| Formula | Space group | Case | Functional | Remark | Surface energy γ [J m⁻²] |
|---|---|---|---|---|---|
| CaMnFeSi₂(100) surface | I4̄m2 | d_slab = 5.8 Å | HISS | doubtful: it includes the strain energy of another functional's geometry | 1.20 |
| Pt₈PdCu₂(100) surface | C2/m | d_slab = 13.4 Å | HISS | doubtful: it includes the strain energy of another functional's geometry | 2.00 |